Computed values

Formula & System & Functional & Remark & Energy change on moving the solute from a substitutional site in bulk Cu to the segregation site [eV] \\
\hline
solute Ag atom at the [1-10] symmetric tilt CSL boundary Σ19(331) in FCC Cu & solute replacing Cu at the GB plane, 1.11 nm² of boundary per solute atom & DFT (r2SCAN) & this method missed its lab check & -0.34 \\